Simulation summary

compound & symmetry & case & functional & remark & result \\
\hline
Mo(110)-(2×1) with 0.5 ML of O in threefold hollow sites & - & C atom (in C6H6Mo; bonded to H, 2 C and Mo; one of 6 alike) of reacted Mo(C6H6)2 (split into C6H6Mo (on Mo and O) and C6H6 (with no bond to the surface)), θ = 0.89 nm⁻² & PBEsol ΔSCF on r²SCAN+rVV10 geometries & not checked against measurements; other products may be lower & core-level C 1s binding-energy shift (relative to C bonded to H, 2 C and Mo in gaseous Mo(C6H6)2, after adding the adsorbate-free surface's work function) -0.22 eV \\
the aqueous cleavage of the Ge-O bond of Ge(GeH3)3-OGeH3 (a cluster model of germanium's native oxide) by OH⁻ & - & 3 further explicit waters, etchant at 1 mol/L, associative path & r²SCAN-D4/SMD//B3LYP-D4 & this method missed its lab check; no saddle was found, so a constrained structure stands in for it & free energy of the second transition state (Ge–O bond breaking) relative to the isolated reactants at 25 °C 34.1 kJ/mol \\
Er-substituted AlN in the rocksalt structure (Er cation-site fraction 33.3%) & - & zero external stress, random alloy modelled by one Al$_{32}$Er$_{16}$N$_{48}$ SQS & r²SCAN+rVV10 & - & mean Al charge state from Bader partitioning, positive for electron loss 2.50 e; mean Er charge state from Bader partitioning, positive for electron loss 1.92 e; mean N charge state from Bader partitioning, positive for electron loss -2.30 e \\
cubic BAs & - & Ta$_\text{i}$, +1 charge state, excluding phonon scattering by free carriers & PBEsol (partly with r²SCAN force constants) + T-matrix and Boltzmann transport & the same calculation in r2SCAN missed its lab check on dopants that give free carriers; rough, as it's largely extrapolated to long waves; from a small supercell, whose images affect the defect strongly & lattice thermal conductivity at 300 K for a defect concentration of 1 × 10²¹ cm⁻³ 19.6 W/m-K \\
amorphous HfO$_2$ with 6.7×10¹⁴ OH/cm² & - & reaction O-H* + HfCl4 → O-HfCl3* + HCl at a full inhibitor layer of 2,2,6,6-tetramethyl-3,5-heptanedione (enol) (bound by Hthd + OH* → C11H19O2* + H2O; 1.7 per nm²), less one molecule per cell,, surface cell area 1.19 nm² & optB88-vdW//r²SCAN+rVV10 & not checked against measurements; one patch of a glass that a learned potential made & ΔE$_{rxn}$ (separated reactants → separated products) -1.39 eV \\
Sc-substituted perovskite SrTiO$_3$ (1 Sc_Ti + 1 H_i per 8 f.u.) & - & 0 K clamped monodomain response, lowest-energy atomic arrangement found, zero-stress geometry in P1, axes a$_{pc}$ ≤ b$_{pc}$ ≤ c$_{pc}$ & r²SCAN+rVV10 with PBEsol's Born charges and ε∞ & this method missed its lab check; a very soft mode makes the permittivity uncertain along one axis; the cell is polar, so this may be a frozen ferroelectric's response; omits the quantum motion that keeps real SrTiO3 non-polar & lowest eigenvalue of ε(0) 60.1; intermediate principal static dielectric constant 123; static dielectric constant ε$_s$ (largest principal component) 620 \\
layered hexagonal (held flat) GaN with Si on 18.8% of the cation sites and compensating vacancies on 6.25% of the cation sites & - & stress-free, one quasi-random Ga36Si9N48 cell & DFT-PBEsol & not checked against measurements & unit-cell edge length a 3.244 Å; cell length c 4.670 Å \\
clean TiN (100) facet & - & reaction Ru(tmm)(CO)3 → Ru(tmm)(CO)2* + CO* (Ru(tmm)(CO)3 = tricarbonyl(trimethylenemethane)ruthenium) at a full inhibitor layer of benzotriazole (bound by benzotriazole → C6H4N3* + ½ H2; 5.0 per nm²), less one molecule per cell,, in-plane cell area 1.78 nm², pressure of the gas 10 Pa & transition-state theory on r²SCAN+rVV10 & not checked against measurements; a higher saddle may lie on the way; from a constrained structure, not a true saddle; with estimated vibrations & Arrhenius activation energy at 250 °C, relative to the adsorbed state 2.73 eV; log10 of the first-order pre-exponential factor for reaction of the adsorbed species in s⁻¹ at 250 °C 11.3; log10(k/s⁻¹) from the adsorbed state at 250 °C -15.0; log10 of the reverse rate constant in s⁻¹ at 250 °C 1.9; base-10 logarithm of the per-site forward rate in s⁻¹ at 250 °C, assuming no reverse reaction -25.2 \\
amorphous SiO2 with 4.1 OH per nm² & - & surface O atom (bonded to Si, and to Si of the adsorbate; 0.4 Å below the adsorbate-free surface's top heavy atom) beside the adsorbed product of the step O-SiH2I* + H2O → O-SiH2(OH)* + HI (earlier: SiH2I2 binds at O-H and loses I as HI), coverage 0.69 per nm² & PBEsol ΔSCF on r²SCAN+rVV10 geometries & its lab check passed, but had no case like this; one small patch, and a learned potential made the glass; the surface is metastable, as it has a lower form; the product may have lower forms & O 1s XPS peak position on a binding-energy scale zeroed at the adsorbate-free surface's vacuum level and calibrated with one measured line 538.13 eV; XPS chemical shift of O 1s from the substrate component -0.03 eV \\
amorphous In-Ga-Zn oxide (In:Ga:Zn = 2:2:1) & - & O atom (bonded to 2 In, 1 Ga and 1 Zn; to 1 In, 1 Ga and 2 Zn without the defect; 3.31 Å from the defect) at interstitial H (charge -1; as a hydroxyl; nearest metals Zn at 2.5 Å, In at 2.6 Å, In at 2.6 Å, Zn at 2.9 Å and Ga at 3.0 Å) & DFT (r2SCAN) & not checked against measurements; a learned potential made the glass; metals trap two of the electrons, and in HSE06 such forms are almost never as stable as charge +1; includes a lasting rearrangement of the glass; without the cell's charged background, about 0.2 eV higher per unit of positive charge; with the core hole its sign may differ & O 1s XPS binding energy shift (initial-state approximation) referenced to the mean of all O sites in the defect-free film -0.28 eV; O 1s binding energy shift without final-state effects, relative to the same atom in the absence of the defect -0.17 eV \\
zinc blende BP & F-43m & Mo$_\text{i}$ & hybrid DFT (HSE06) & - & nearest-neighbour Mo–B distance, charge state +2 2.05 Å; nearest-neighbour Mo–B distance, charge state +1 2.02 Å; nearest-neighbour Mo–B distance, charge state 0 2.06 Å \\
reaction 1/2 [NiCl2]2(g) + 5/6 Si3H8(g) → NiSi2(s) + 1/2 SiCl4(g) + 10/3 H2(g) & - & - & rev-vdW-DF2 & this method missed its lab check, putting depositions too far uphill & ZPE-uncorrected reaction energy (electronic energies only) -4.04 eV; free energy change of the reaction at 200 °C, 1 bar of each gas -5.03 eV; free energy change of the reaction at 300 °C, 1 bar of each gas -5.21 eV; free energy change of the reaction at 400 °C, 1 bar of each gas -5.39 eV \\
missing O atom near the interface of amorphous Al$_2$O$_3$ with amorphous InGa$_3$Zn$_2$O$_8$ & - & 2.0 Å into the a-Al$_2$O$_3$ from interface 1 & TASK & one site in one model; a metastable level in HSE06; the same calculation in HSE06 missed its lab check & +1/0 trap level above the valence band edge of amorphous InGa$_3$Zn$_2$O$_8$ 1.78 eV \\
gaseous BHBr & - & name: bromohydridoboron & ωB97M-V//ωB97X-D3(BJ) & - & E(cation, optimized) − E(cation, neutral geometry) -1.18 eV; ΔE for anion relaxation from the neutral equilibrium structure -0.55 eV \\
a-InGaZnO (In:Ga:Zn = 1:2:1) & - & O atom (neighbours Ga at 1.88 Å (which has 4 O), Zn at 2.03 Å (4 O), Zn at 2.05 Å (4 O); 3.58 Å from the defect) at an O vacancy (charge +2; the missing O was bonded to 1 In and 2 Ga; nearest metals In at 1.8 Å, Ga at 2.1 Å, Ga at 2.9 Å, Zn at 3.2 Å and Ga at 3.3 Å) & LAK on r²SCAN geometries & such values missed their lab check; a learned potential made the glass & ¹⁷O NMR quadrupolar coupling parameter C_Q -2.40 MHz; EFG asymmetry parameter η 0.73 \\
a-InGaZnO (In:Ga:Zn = 3:1:2) & - & In atom (neighbours O at 2.04, 2.08, 2.08 and 2.14 Å; nearest metal In at 3.24 Å; 4.4 Å from the defect) at an O vacancy (charge +1; the missing O was bonded to 1 In, 1 Ga and 2 Zn; nearest metals In at 1.8 Å, Zn at 2.2 Å, Zn at 2.6 Å, Ga at 3.0 Å and Ga at 3.6 Å) & LAK on r²SCAN geometries & not checked against measurements; a learned potential made the glass; the isotropic part lacks core polarization; this form is never the stable one in HSE06 & isotropic ¹¹⁵In HFCC 59.9 MHz; principal ¹¹⁵In hyperfine coupling constant of least magnitude 57.9 MHz; second-strongest principal hyperfine coupling to the indium-115 nucleus 58.4 MHz; ¹¹⁵In A-tensor principal value (largest by absolute value) 63.3 MHz \\
Y2Ir3Ge5 & Ibam & r2SCAN structure, axes c < a < b & LAK & - & G/A (ballistic) across (111) 0.248 ×10¹⁵ S/m² \\
ZnGaInO$_4$ & P2/m & N$_\text{O}$, cations ordered, O site, first shell of 2 Ga + 2 Zn with mean distance 1.99 Å, m$_{tot}$ = 1 μB at q = +2 and 2 μB at q = +1, metastable (not lowest-energy) state at q = +1 & DFT (r2SCAN) & one charge is never the lowest (negative U); a lower electronic state was found; one charge would lose its carrier to a band; such values missed their lab check & Franck–Condon energy E$_{FC}$ in final charge state +2, from the ground-state geometry of initial charge state +1 0.79 eV; S (q = +2, from the q = +1 geometry) 29; effective phonon frequency ħΩ for charge state +2 in the +2/+1 configuration coordinate diagram 20 meV; effective phonon frequency ħΩ for charge state +1 in the +2/+1 configuration coordinate diagram 13 meV; free-to-bound emission linewidth at 0 K (hole capture in charge state +1) 0.43 eV \\
ZrO$_2$ (polar orthorhombic, Pca2_1) co-doped with La on 6.25% and Y on 6.25% of cation sites, with charge-compensating vacancies on 3.12% of the O sublattice & - & zero stress, single Zr$_{28}$La$_2$Y$_2$O$_{62}$ SQS, single domain, axis 1 ∥ long axis, axis 3 ∥ P (fluorite reference) & r²SCAN+rVV10 & the polar phase is strongly distorted & frozen-ion elastic constant C33 415 GPa \\
gas-phase reaction NiHF → Ni + HF & - & - & PBE0-D3(BJ) & not checked against measurements; a ground state's spin is unsure & ΔH_298K for the reaction 124.0 kJ/mol; reaction entropy change at 298 K, 1 bar 94 J/(mol K) \\
amorphous In-Zn mixed oxide with a molar In-to-Zn ratio of 1:3 & - & In atom (bonded to 6 O at 2.08 to 2.41 Å), non-defective cell, melt-quench realization 4 & LAK on r²SCAN geometries & such values missed their lab check, which had only other elements; a learned potential made the glass & ¹¹⁵In nuclear quadrupole coupling constant (C_Q) 112 MHz \\
gaseous SnCl(OH)⁺ & - & doublet, cation of: chloro(hydroxo)tin & ωB97X-D3(BJ) & - & Hirshfeld atomic charge of Sn 0.98 e; Hirshfeld atomic charge of Cl 0.04 e; total Hirshfeld charge on the hydroxido ligand -0.02 e; Hirshfeld spin on Sn 0.51; Hirshfeld spin on Cl 0.22; spin population (Hirshfeld) of the hydroxido ligand 0.27 \\
body-centered cubic Rb & - & relaxed using the r2SCAN functional & LAK + Boltzmann transport with a constant relaxation time & the same calculation in r2SCAN missed its lab check on Hall coefficients for a constant mean free path & ordinary R$_H$ at 295 K (low-field limit, negative if electron-like) -5.91 ×10⁻¹⁰ m³/C \\
bare ruthenium(0001) versus amorphous SiO$_2$, OH coverage 4.1 nm⁻² & - & initial uptake of (benzene)(1,3-cyclohexadiene)ruthenium after the inhibitor acetic acid (100 Pa; a layer with a one-molecule gap in each cell wherever it stays), 10 Pa precursor partial pressure & transition-state theory on r²SCAN+rVV10 (no better than guessing on published processes) & this method missed its lab check on sticking probabilities; first steps on ideal surfaces, not a film's selectivity; one patch of a glass that a learned potential made; the limits are for a further step that takes 1 s or no time; the slab has a lower form; this approach missed its lab check on selectivity; uptake on Ru(0001) is rough; uptake on SiO2 is rough & lower bound on log10(r$_{uptake}$ on Ru(0001) / r$_{uptake}$ on SiO$_2$) at 150 °C -7.7; lower bound on log10(r$_{uptake}$ on Ru(0001) / r$_{uptake}$ on SiO$_2$) at 250 °C -6.2; upper limit of log10(R_Ru(0001)/R_SiO$_2$) for uptake at 150 °C -0.5; upper limit of log10(R_Ru(0001)/R_SiO$_2$) for uptake at 250 °C 2.3 \\
gas-phase reaction GeCl3(NH2) → GeCl3 + NH2 & - & - & CCSD(T)//PBE0-D3(BJ) & not checked against measurements & bond dissociation enthalpy at 298 K 357.2 kJ/mol \\
an isolated pair of neutral Rh and Ir atoms & - & lowest electronic state found, spin-unrestricted & scalar-relativistic MP2 & unlike r2SCAN's & number of unpaired electrons (n$_α$ − n$_β$) at r = 1.2 Å 0.00; number of unpaired electrons (n$_α$ − n$_β$) at r = 1.5 Å 0.00; number of unpaired electrons (n$_α$ − n$_β$) at r = 1.6 Å 0.00; number of unpaired electrons (n$_α$ − n$_β$) at r = 2 Å 2 \\
amorphous In-Ga mixed oxide with a molar In-to-Ga ratio of 3:1 & - & Ga atom (bonded to 4 O; 3.54 Å from the defect) at an O vacancy (charge 0; the missing O was bonded to 3 In and 1 Ga; nearest metals In at 1.9 Å, In at 2.2 Å, In at 2.5 Å, Ga at 3.1 Å and Ga at 3.5 Å) & LAK on r²SCAN geometries & such values missed their lab check; a learned potential made the glass; it may ionize in a larger cell; includes a lasting rearrangement of the glass & ⁷¹Ga quadrupolar coupling constant C_Q 17.3 MHz \\
α-Al2O3 & R-3c & Ga on Al's site next to interstitial H, charge -1, atom: O with 3 Al at 1.83 to 1.94 Å and 1 Ga at 1.95 Å, 2.0 Å from the defect & HSE06 ΔSCF on r²SCAN geometries & such values missed their lab check & O 1s core-level shift relative to the perfect crystal -0.77 eV \\
Ga–Sb pair (neutral atoms, isolated) & - & ΔE = E$_{pair}$ − ΣE_atom, lowest electronic state identified & scalar-relativistic PBE0 & not checked against measurements & interatomic potential energy U(r) at r = 0.3 Å 9601.2 eV; interatomic potential energy U(r) at r = 0.35 Å 6456.2 eV; interatomic potential energy U(r) at r = 0.4 Å 4552.0 eV; interatomic potential energy U(r) at r = 0.45 Å 3228.7 eV; interatomic potential energy U(r) at r = 0.5 Å 2300.6 eV; interatomic potential energy U(r) at r = 0.6 Å 1262.3 eV \\
wet-etch step in which aqueous H$_2$F$_3$⁻ breaks the Si-O bond of the SiO$_2$ cluster model Si(OH)$_3$-OSiH$_3$ & - & microsolvated by 3 extra waters, 1 mol/L etchant, associative route & ωB97M-V/C-PCM//B3LYP-D4 & this method missed its lab check & Gibbs energy of the third reaction intermediate (adduct) minus the summed Gibbs energies of the individual reactants at 25 °C 41.1 kJ/mol; relative Gibbs energy of the post-reaction complex (25 °C, separated reactants as zero) 17.3 kJ/mol \\
overall reaction Rh(CH$_2$CHCH$_2$)$_3$ (g) + 9 O$_2$ (g) → Rh (s) + 9 CO$_2$ (g) + 15/2 H$_2$ (g) & - & - & optB88-vdW//rev-vdW-DF2 & this method missed its lab check, putting depositions too far uphill & ZPE-uncorrected reaction energy (electronic energies only) -36.45 eV; free energy change of the reaction at 200 °C, 1 bar of each gas -40.92 eV; free energy change of the reaction at 300 °C, 1 bar of each gas -41.64 eV; free energy change of the reaction at 400 °C, 1 bar of each gas -42.37 eV \\
w-AlN & - & Al$_\text{i}$, charge 0, spin 1/2, about Cs symmetry, nucleus: N with 5 Al at 1.94 to 2.12 Å, 3.82 Å from the atom with the most spin, mean of 2 alike & r²SCAN on HSE06 geometries & - & ¹⁴N nuclear quadrupole coupling constant -0.37 MHz; Voronoi atomic spin population ρ 0.029 electrons \\